Computed values

crystal	symmetry	system	method	nearest-neighbour distance dNN of N (neighbour: Ge), charge -1 [Å]	magnitude of the N displacement from its lattice site for defect charge -1 [Å]
alpha-GeTe	R3m	N on Te's site	HSE06	1.92	0.84